DFT results

crystal	symmetry	case	measured	method	remark	CBM effective mass [m₀]
C4H9NO4Se	Pc	(001) biaxial strain, ε = +1.6%	-	rVV10	doubtful	2.57
Sn3Cl4Br2	P-3m1	-	-	r²SCAN+rVV10	-	0.62
rhombohedral KNbO3	R3m	-	-	r²SCAN+D3(BJ)	-	0.72
KYIn2Cl6	R3	+1.5% shear, axes [1-100] and [0001]	-	DFT (r2SCAN)	doubtful	0.98
chalcopyrite CuAlSe2	I-42d	+1.5% biaxial strain in the (100) plane	-	hybrid DFT (HSE06)	-	0.16
ordered GeS1.5Se0.5	-	2D sheet, cell parameters taken from Sn2S3Se	-	DFT-PBEsol	doubtful	0.35
BeO	P42/mnm	+2% biaxial strain in the (100) plane	-	DFT-PBEsol	-	0.56
C2N4O4S3	C2/c	-	-	DFT (LDA)	-	3.21
WO3	P-421m	+4.5% shear, axes [110] and [001]	unstrained WO3 (P21/c): electron mass = 0.9 m_e (298 K, approximate value)	DFT (r2SCAN)	-	0.37
ordered Si0.5Ge2.5N4	Pm	-	-	DFT (LDA)	-	0.31
C6H8N2O4S	P21/m	-	-	DFT (LDA)	doubtful	4.50
C3I3N3	R-3c	at a pressure of 3 GPa	-	r²SCAN+D3(BJ)	-	0.92